First-principles data

According to r2SCAN meta-GGA, Sr2Cu5Al5 [Pmmm] has a Sr 4d partial density of states at the Fermi level per eV per Sr atom of 0.54, a Cu 3d partial density of states at the Fermi level per eV per Cu atom of 0.11 and an Al 3p partial density of states at the Fermi level per eV per Al atom of 0.43.
At the r2SCAN meta-GGA level, SnCo$_5$La$_{12}$ [Immm] shows a La 5d partial density of states at the Fermi level per eV per La atom of 0.62, a La 4f partial density of states at the Fermi level per eV per La atom of 0.061, a Co 3d partial density of states at the Fermi level per eV per Co atom of 0.34, a Sn 5s partial density of states at the Fermi level per eV per Sn atom of 0.013 and a Sn 5p partial density of states at the Fermi level per eV per Sn atom of 0.26.
According to r2SCAN meta-GGA, InNi$_2$Ca$_2$ [C2/c] has a Ca 3d partial density of states at the Fermi level per eV per Ca atom of 0.25, a Ni 3d partial density of states at the Fermi level per eV per Ni atom of 0.51, an In 5s partial density of states at the Fermi level per eV per In atom of 0.042 and an In 5p partial density of states at the Fermi level per eV per In atom of 0.74.
At the r2SCAN meta-GGA level, AgCu3S3 [R-3] shows an Ag 4d partial density of states at the Fermi level per eV per Ag atom of 0.26, a Cu 3d partial density of states at the Fermi level per eV per Cu atom of 0.68 and a S 3p partial density of states at the Fermi level per eV per S atom of 0.95.
According to r2SCAN+rVV10, SrK$_8$Te$_6$ [I$\bar{4}$2m] has a Sr 4d partial density of states at the Fermi level per eV per Sr atom of 0.064, a Te 5s partial density of states at the Fermi level per eV per Te atom of 0.002 and a Te 5p partial density of states at the Fermi level per eV per Te atom of 0.61.
According to r2SCAN meta-GGA, D011 Al$_3$Ni has a Ni 3d partial density of states at the Fermi level per eV per Ni atom of 0.23 and an Al 3p partial density of states at the Fermi level per eV per Al atom of 0.19.
At the r2SCAN meta-GGA level, BiPtHf$_6$ [Pm$\bar{3}$] shows a Hf 5d partial density of states at the Fermi level per eV per Hf atom of 0.72, a Pt 5d partial density of states at the Fermi level per eV per Pt atom of 0.13, a Bi 6s partial density of states at the Fermi level per eV per Bi atom of 0.019 and a Bi 6p partial density of states at the Fermi level per eV per Bi atom of 0.14.
At the r2SCAN+rVV10 level, Nb$_2$HfSe$_6$ [C2/m] shows a Hf 5d partial density of states at the Fermi level per eV per Hf atom of 0.11, a Nb 4d partial density of states at the Fermi level per eV per Nb atom of 0.81 and a Se 4p partial density of states at the Fermi level per eV per Se atom of 0.14.
At the r2SCAN meta-GGA level, AlPt$_5$Sc$_2$ [Pbam] shows a Sc 3d partial density of states at the Fermi level per eV per Sc atom of 0.41, a Pt 5d partial density of states at the Fermi level per eV per Pt atom of 0.37 and an Al 3p partial density of states at the Fermi level per eV per Al atom of 0.31.
At the r2SCAN meta-GGA level, TiEu$_2$F$_8$ [C2/m] shows a Eu 5d partial density of states at the Fermi level per eV per Eu atom of 0.020, a Eu 4f partial density of states at the Fermi level per eV per Eu atom of 4.10, a Ti 3d partial density of states at the Fermi level per eV per Ti atom of 1.36 and a F 2p partial density of states at the Fermi level per eV per F atom of 0.035.
At the r2SCAN meta-GGA level, Rh2IrZn9 [P-1] shows a Rh 4d partial density of states at the Fermi level per eV per Rh atom of 0.64, an Ir 5d partial density of states at the Fermi level per eV per Ir atom of 0.66 and a Zn 3d partial density of states at the Fermi level per eV per Zn atom of 0.009.
At the r2SCAN meta-GGA level, Rh$_9$CoMn$_2$ [P4/mmm] shows a Mn 3d partial density of states at the Fermi level per eV per Mn atom of 0.50, a Co 3d partial density of states at the Fermi level per eV per Co atom of 0.87 and a Rh 4d partial density of states at the Fermi level per eV per Rh atom of 0.98.
According to r2SCAN+U, La3NiAl2O9 [P-3m1] has a La 5d partial density of states at the Fermi level per eV per La atom of 0.002, a La 4f partial density of states at the Fermi level per eV per La atom of 0.002, a Ni 3d partial density of states at the Fermi level per eV per Ni atom of 0.50, an Al 3p partial density of states at the Fermi level per eV per Al atom of 0.009 and an O 2p partial density of states at the Fermi level per eV per O atom of 0.11.
At the r2SCAN meta-GGA level, PdScAs [P6$_3$mc] shows a Sc 3d partial density of states at the Fermi level per eV per Sc atom of 0.052, a Pd 4d partial density of states at the Fermi level per eV per Pd atom of 0.010, an As 4s partial density of states at the Fermi level per eV per As atom of 0.001 and an As 4p partial density of states at the Fermi level per eV per As atom of 0.018.
At the r2SCAN meta-GGA level, Yb$_2$Ge [Pnma] shows an Yb 5d partial density of states at the Fermi level per eV per Yb atom of 0.056, an Yb 4f partial density of states at the Fermi level per eV per Yb atom of 0.53, a Ge 4s partial density of states at the Fermi level per eV per Ge atom of 0.002 and a Ge 4p partial density of states at the Fermi level per eV per Ge atom of 0.080.
At the r2SCAN meta-GGA level, CaAg4In2Ga [R-3m] shows a Ca 3d partial density of states at the Fermi level per eV per Ca atom of 0.48, an Ag 4d partial density of states at the Fermi level per eV per Ag atom of 0.053, an In 5s partial density of states at the Fermi level per eV per In atom of 0.062, an In 5p partial density of states at the Fermi level per eV per In atom of 0.60, a Ga 4s partial density of states at the Fermi level per eV per Ga atom of 0.14 and a Ga 4p partial density of states at the Fermi level per eV per Ga atom of 0.31.
According to r2SCAN meta-GGA, Al$_4$Rh$_3$Ru [Pmmm] has a Ru 4d partial density of states at the Fermi level per eV per Ru atom of 0.28, a Rh 4d partial density of states at the Fermi level per eV per Rh atom of 0.20 and an Al 3p partial density of states at the Fermi level per eV per Al atom of 0.078.
According to r2SCAN meta-GGA, NiZr$_5$As$_3$ [P6$_3$/mcm] has a Zr 4d partial density of states at the Fermi level per eV per Zr atom of 0.89, a Ni 3d partial density of states at the Fermi level per eV per Ni atom of 0.72, an As 4s partial density of states at the Fermi level per eV per As atom of 0.012 and an As 4p partial density of states at the Fermi level per eV per As atom of 0.097.
At the r2SCAN meta-GGA level, Sc$_8$CSe$_3$S$_3$ [R$\bar{3}$m] shows a Sc 3d partial density of states at the Fermi level per eV per Sc atom of 0.85, a C 2p partial density of states at the Fermi level per eV per C atom of 0.030, a Se 4p partial density of states at the Fermi level per eV per Se atom of 0.066 and a S 3p partial density of states at the Fermi level per eV per S atom of 0.049.
According to r2SCAN meta-GGA, Y4SeS3 [Pm-3m] has an Y 4d partial density of states at the Fermi level per eV per Y atom of 0.75, a Se 4p partial density of states at the Fermi level per eV per Se atom of 0.074 and a S 3p partial density of states at the Fermi level per eV per S atom of 0.078.
At the r2SCAN meta-GGA level, HfZr2NiPd3As4 [Pm] shows a Hf 5d partial density of states at the Fermi level per eV per Hf atom of 0.14, a Zr 4d partial density of states at the Fermi level per eV per Zr atom of 0.17, a Ni 3d partial density of states at the Fermi level per eV per Ni atom of 0.15, a Pd 4d partial density of states at the Fermi level per eV per Pd atom of 0.058, an As 4s partial density of states at the Fermi level per eV per As atom of 0.003 and an As 4p partial density of states at the Fermi level per eV per As atom of 0.060.
According to r2SCAN meta-GGA, In$_2$PtNi$_2$Sc$_5$ [P4/mbm] has a Sc 3d partial density of states at the Fermi level per eV per Sc atom of 0.76, a Ni 3d partial density of states at the Fermi level per eV per Ni atom of 0.21, a Pt 5d partial density of states at the Fermi level per eV per Pt atom of 0.10, an In 5s partial density of states at the Fermi level per eV per In atom of 0.036 and an In 5p partial density of states at the Fermi level per eV per In atom of 0.33.
At the r2SCAN meta-GGA level, InPd$_2$Eu$_2$ [C2/c] shows a Eu 5d partial density of states at the Fermi level per eV per Eu atom of 0.43, a Eu 4f partial density of states at the Fermi level per eV per Eu atom of 0.56, a Pd 4d partial density of states at the Fermi level per eV per Pd atom of 0.17, an In 5s partial density of states at the Fermi level per eV per In atom of 0.034 and an In 5p partial density of states at the Fermi level per eV per In atom of 0.57.
According to r2SCAN meta-GGA, RuCo$_2$Sc$_8$ [C2/m] has a Sc 3d partial density of states at the Fermi level per eV per Sc atom of 0.93, a Co 3d partial density of states at the Fermi level per eV per Co atom of 0.77 and a Ru 4d partial density of states at the Fermi level per eV per Ru atom of 0.17.
At the r2SCAN meta-GGA level, Co$_9$MnTa$_2$ [P4/mmm] shows a Ta 5d partial density of states at the Fermi level per eV per Ta atom of 0.22, a Mn 3d partial density of states at the Fermi level per eV per Mn atom of 0.63 and a Co 3d partial density of states at the Fermi level per eV per Co atom of 0.74.
According to r2SCAN meta-GGA, Zn$_7$Mg$_4$Sc [P3m1] has a Sc 3d partial density of states at the Fermi level per eV per Sc atom of 1.30 and a Zn 3d partial density of states at the Fermi level per eV per Zn atom of 0.009.
According to r2SCAN meta-GGA, Al$_2$Cu$_3$Zr$_3$ [P$\bar{6}$2m] has a Zr 4d partial density of states at the Fermi level per eV per Zr atom of 1.29, a Cu 3d partial density of states at the Fermi level per eV per Cu atom of 0.13 and an Al 3p partial density of states at the Fermi level per eV per Al atom of 0.46.
According to r2SCAN meta-GGA, Pt$_2$La$_5$O$_{12}$ [C2/m] has a La 5d partial density of states at the Fermi level per eV per La atom of 0.039, a La 4f partial density of states at the Fermi level per eV per La atom of 0.012, a Pt 5d partial density of states at the Fermi level per eV per Pt atom of 1.07 and an O 2p partial density of states at the Fermi level per eV per O atom of 0.27.
At the r2SCAN meta-GGA level, V$_2$CuTe$_4$ [Pm] shows a Cu 3d partial density of states at the Fermi level per eV per Cu atom of 0.21, a V 3d partial density of states at the Fermi level per eV per V atom of 0.72, a Te 5s partial density of states at the Fermi level per eV per Te atom of 0.008 and a Te 5p partial density of states at the Fermi level per eV per Te atom of 0.32.
According to r2SCAN meta-GGA, Fe$_2$P$_3$S [Pm] has a Fe 3d partial density of states at the Fermi level per eV per Fe atom of 0.33, a P 3p partial density of states at the Fermi level per eV per P atom of 0.079 and a S 3p partial density of states at the Fermi level per eV per S atom of 0.13.
At the r2SCAN meta-GGA level, Au$_2$Cu$_9$Pd [P4/mmm] shows a Pd 4d partial density of states at the Fermi level per eV per Pd atom of 0.13, a Cu 3d partial density of states at the Fermi level per eV per Cu atom of 0.076 and an Au 5d partial density of states at the Fermi level per eV per Au atom of 0.052.
At the r2SCAN meta-GGA level, Pt$_3$La$_2$ [Cmce] shows a La 5d partial density of states at the Fermi level per eV per La atom of 0.54, a La 4f partial density of states at the Fermi level per eV per La atom of 0.055 and a Pt 5d partial density of states at the Fermi level per eV per Pt atom of 0.16.